First-principles data

tetragonal O1 Si1 Zr1 (P4/nmm) was studied in r²SCAN, for the best-conducting or the mean polarisation, where its E_pl of the lowest plasmon mode (best-conducting or average polarization) equals 1.64 eV.